First-principles data

Q: What does r2SCAN+U give for Ti20V3O48 in No. 8?
A: The total magnetic moment per atom is 0.00 Bohr magnetons per atom.

Q: What does PBEsol give for TaNb2O3 in No. 123?
A: The total magnetic moment per atom is 0.00 Bohr magnetons per atom.

Task: estimate the r2SCAN+rVV10 result for alpha-N2O4.
Answer: total magnetic moment per atom 0.00 Bohr magnetons per atom

Q: What does r2SCAN+U+rVV10 give for KCu3O4 in No. 223?
A: The total magnetic moment per atom is 0.00 Bohr magnetons per atom.

Q: What does r2SCAN+rVV10 give for Ac3GeTe2I in No. 98?
A: The total magnetic moment per atom is 0.00 Bohr magnetons per atom.

Q: What does r2SCAN give for Ti8Pt8Ge4Si3Sb in No. 119?
A: The total magnetic moment per atom is 0.00 Bohr magnetons per atom.

Q: What does r2SCAN give for Pd3S in No. 63?
A: The total magnetic moment per atom is 0.00 Bohr magnetons per atom.

Task: estimate the r2SCAN+rVV10 result for KAlSi2S6 in No. 140.
Answer: total magnetic moment per atom 0.00 Bohr magnetons per atom